[mBEEF] InAlWS6 (space group P-31c): electronic DOS in a window of about ±0.4 eV centered on the Fermi energy = 0.214 states/eV per atom
[vdW-DF2] AlCr3CoZnSe8 (space group R3m, #160) (remark: not the ground state): electronic DOS in a window of about ±0.4 eV centered on the Fermi energy = 0.330 states/eV per atom, spin polarization P close to the Fermi level = -7.10 %, maximum atom-resolved spin moment = 2.931 Bohr magnetons
[DFT-r2SCAN] Hf5Si3 (space group P6_3/mcm, #193): electronic DOS in a window of about ±0.4 eV centered on the Fermi energy = 0.453 states/eV per atom
[v2-sregTM] Ni9Co2As (space group P4/mmm, #123): electronic DOS in a window of about ±0.4 eV centered on the Fermi energy = 1.064 states/eV per atom, spin polarization P close to the Fermi level = -60.84 %, maximum atom-resolved spin moment = 1.859 Bohr magnetons
[DFT (LDA)] Co8WTiTa2 (space group P-4m2, #115), at 6 GPa: electronic DOS in a window of about ±0.4 eV centered on the Fermi energy = 1.556 states/eV per atom, spin polarization P close to the Fermi level = -1.15 %, maximum atom-resolved spin moment = 0.045 Bohr magnetons
[DFT-r2SCAN] Hf2Zr2Pt3Au (space group Amm2): electronic DOS in a window of about ±0.4 eV centered on the Fermi energy = 0.795 states/eV per atom, energy difference ΔE with respect to the I4mm ordered configuration = -10.54 meV atom⁻¹
[BEEF-vdW] Ni4PdPt2 (space group C2/m, #12), no spin: electronic DOS in a window of about ±0.4 eV centered on the Fermi energy = 2.024 states/eV per atom
[DFT-PBEsol] Ni4YB (space group P6/mmm, #191): electronic DOS in a window of about ±0.4 eV centered on the Fermi energy = 0.579 states/eV per atom
[HSE06+D3(BJ)] TiSn2NbSe8 (space group P3m1): electronic DOS in a window of about ±0.4 eV centered on the Fermi energy = 0.199 states/eV per atom
[MS-B86bl] CdSb2 (space group Pa-3, #205): electronic DOS in a window of about ±0.4 eV centered on the Fermi energy = 0.590 states/eV per atom, total energy with respect to the I4122 structure = 157.1 meV atom⁻¹
[BEEF-vdW] CuCoCa2O4 (space group Immm, #71), Immm order with 100% unlike pairs: electronic DOS in a window of about ±0.4 eV centered on the Fermi energy = 0.503 states/eV per atom, spin polarization P close to the Fermi level = -76.91 %, maximum atom-resolved spin moment = 2.325 Bohr magnetons
[DFT-PBEsol] Y3Li4Ge4 (space group Immm): electronic DOS in a window of about ±0.4 eV centered on the Fermi energy = 0.246 states/eV per atom, Voigt–Reuss–Hill shear modulus = 52.30 GPa, Hill-averaged Young's modulus = 123.9 GPa, Poisson's ratio (Voigt–Reuss–Hill average) = 0.185, aggregate compressional wave velocity V_P = 5.279 km s⁻¹, S-wave velocity of the polycrystalline material = 3.282 km s⁻¹